Computed values

RbPS2 in Cc was studied in optPBE-vdW, where its E_form equals -0.80 eV/atom.
Within optB88-vdW, Ag1 Au1 Pt8 in P2/m, monoclinic is found to have a density of states within about 0.4 eV of the Fermi energy of 1.214 states/eV per atom.